Simulation summary

Task: estimate the r2SCAN on r2SCAN+rVV10 geometries result for a surface Ru atom (bonded to 2 H and 9 Ru; level with the adsorbate-free surface's top heavy atom; one of 3 alike) beside reacted 1,3-dimethylimidazol-2-ylidene (turned into C5H9N2 (with H from the slab, with no bond to the surface)) on H-covered Ru(0001) (θ = 1 ML, fcc sites) (surface coverage 0.99 nm⁻²) (remark: other products may be lower).
Answer: initial-state Bader charge of Ru (no core hole) 0.09 e and atoms-in-molecules (AIM) charge on Ru with the core vacancy present and its charge counted -0.22 e